Simulation summary

At the DFT (LDA) level, Co1 Mo6 W1 [C2/m] (remark: not the ground state) shows a D(E) averaged from about 0.4 eV below to about 0.4 eV above EF of 0.929 states/eV per atom, a spin polarization near EF of -9.32 % and a maximum site-projected spin moment of 1.119 μB.
At the DFT (PBEsol) level, Mn1 Ru1 [Pmma] shows a D(E) averaged from about 0.4 eV below to about 0.4 eV above EF of 1.068 states/eV per atom and a largest normal-mode wavenumber at the simulation cell's Brillouin-zone center of 284.3 cm⁻¹.
At the PBEsol+SOC level, Ba3 Bi2 Fe1 O9 [P-3m1] (under 6 GPa) shows a D(E) averaged from about 0.4 eV below to about 0.4 eV above EF of 0.157 states/eV per atom, a maximum site-projected spin moment of 3.494 μB and a maximum absolute local orbital moment of 0.038 μB.
At the DFT (PBEsol) level, Au1 Si1 Sr1 Zn2 [Fmm2] shows a D(E) averaged from about 0.4 eV below to about 0.4 eV above EF of 0.319 states/eV per atom, a largest normal-mode wavenumber at the simulation cell's Brillouin-zone center of 316.6 cm⁻¹ and a formation energy referenced to the I4mm phases of SrAuZn3 and SrAuSi3 of -76.07 meV/atom.
According to DFT (r2SCAN), Nb1 Te4 W1 [Amm2] has a D(E) averaged from about 0.4 eV below to about 0.4 eV above EF of 0.463 states/eV per atom.
At the r2SCAN-L level, Ru2CuPtO8 [Immm] (-1.5% biaxial strain in the (100) plane) shows a D(E) averaged from about 0.4 eV below to about 0.4 eV above EF of 0.614 states/eV per atom.
At the hybrid DFT (HSE06) level, TaRuN [P4/nmm] shows a D(E) averaged from about 0.4 eV below to about 0.4 eV above EF of 0.289 states/eV per atom and a largest normal-mode wavenumber at the simulation cell's Brillouin-zone center of 649.1 cm⁻¹.
At the PBEsol+D3(BJ) level, Cs2 H9 Rb1 Zn3 [R-3m] shows a D(E) averaged from about 0.4 eV below to about 0.4 eV above EF of 0.073 states/eV per atom.